compound  symmetry  case  theory  remark  result
amorphous SiO<sub>2</sub> with 4.1 OH/nm²  -  reaction O-H* + O-AlMe2* → (O)2AlMe* + CH4 (later ligand exchange; following O-H* + AlMe3 → O-AlMe2* + CH4; the grafted Al is bonded to one O and one OH of the surface), periodic surface cell, 1.45 nm²  RPBE//r2SCAN+rVV10  r2SCAN+rVV10 missed its lab check on barriers; a higher saddle may lie on the way; one patch of a glass that a learned potential made  activation barrier 0.64 eV; reverse barrier (from the adsorbed products) 1.53 eV
Ru(0001)-(1×1)-H with H in all fcc hollows  -  C atom (in C11H24N3Zr, which has no bond to the surface; bonded to 3 H and N; C-N 1.44 Å) of reacted ZrCp(NMe2)3 (turned into C11H24N3Zr (with H from the slab, with no bond to the surface)), coverage 0.99 × 10¹⁴ cm⁻²  r2SCAN on r2SCAN+rVV10 geometries  other products may be lower; the hole is probably overscreened in this small cell; a charge-transfer final state, so the main line may lie higher  Bader charge of C (with the core hole, counting its charge) -0.76 e; adsorbate's gain of Bader electrons with the core hole (which overstates the charge transfer) 0.49
fluorine substituting for oxygen in amorphous InGaZnO<sub>4</sub>  -  at an O site originally bonded to Ga at 1.92 Å, Zn at 2.00 Å, Ga at 2.11 Å, In at 2.25 Å  HSE06 (relaxed in HSE06)  a learned potential made the glass; not checked against measurements; one site in one model  transition level below conduction band (+1/-1) -0.70 eV
rocksalt zirconium(III) nitride  Fm-3m, #225  He interstitial, most stable configuration on the diffusion path  RPBE  not checked against measurements  relaxation volume 5.7 Å³